First-principles data

When WZrS2Te2 [P-6m2] (under biaxial strain of +0.5% in the (0001) plane) is calculated with GGA-PBE, the density of states within about 0.2 eV of the Fermi level is 0.493 states/eV per atom.
When AuZn [P63/mmc] is calculated with LDA, the calculated band gap is 0.00 eV. In the lab, AuZn (CsCl type, Pm-3m) shows a band gap of 0 eV (a metal, no gap).
We ran GGA-PBEsol on MnCoSn2O6 [R3] (under biaxial strain of -2.4% in the (0001) plane) and found that its lattice constant a is 5.158 Å, its lattice constant c is 14.61 Å, its density is 6.619 g/cm³, its mean distance to the nearest neighbour is 2.023 Å, its shortest distance from O to its first shell of neighbours is 2.002 Å and its longest distance from O to its first shell of neighbours is 2.232 Å.
When Li2WO4 [Fd-3m] (-1.2% biaxial strain in the (001) plane) is calculated with HSE06@PBE, the calculated smallest direct gap is 6.489 eV.
When GaAlWO6 [P-421m] ((001) plane strained biaxially by +1%, remaining dimensions unchanged) is calculated with GGA-PBE, the energy relative to the unstrained cell is 2.203 meV/atom and the mean in-plane stress, positive in tension is 4.193 GPa.
When MgScYO4 [Aem2] (pressure: 6 GPa) is calculated with GGA-PBE, the lattice constant a is 5.422 Å, the lattice constant b is 5.345 Å, the lattice constant c is 11.19 Å, the density is 4.549 g/cm³ and the mean distance to the nearest neighbour is 1.990 Å.
When a freestanding sheet of AlGa5Se6 (biaxial in-plane strain ε = -0.75%) is calculated with HSE06@PBE, the calculated band gap is 2.88 eV.
We ran GGA-PBEsol on In4Ga3P6As [Cm] (+2.25% [010]/[100] shear strain) and found that its energy relative to the unstrained cell is 1.783 meV/atom and its shear stress is 1.087 GPa.
When HfTiS4 [P3m1] is calculated with rev-vdW-DF2, the volume is 20.8 Å³/atom.
When Ni4AuCuSn2 [R-3m] (uniaxial [11-20] strain of -0.75%) is calculated with PET-OMat-S (machine-learned potential), the volume is 14.1 Å³/atom.
We ran SCAN on Si11C [Pm] (-0.5% biaxial strain in the (001) plane) and found that its density of states within about 0.4 eV of the Fermi level is 0.044 states/eV per atom.
We ran r²SCAN on YInAlN3 [P3m1] and found that its calculated band gap is 2.06 eV.
We ran WC on scandium tantalate [Cmmm] (remark: without LO-TO splitting) and found that its highest zone-center phonon is 818 cm-1.
When PtNi3Ge2Si2 [Pm] is calculated with PET-OMat-S (machine-learned potential), the volume is 13.7 Å³/atom.
When MgZn2O3 [P3m1] is calculated with LDA, the formation energy is -2.14 eV/atom.
We ran MACE-MPA-0 (machine-learned potential) on BaSnHfTiO6 [F-43m] and found that its formation energy is -2.92 eV/atom.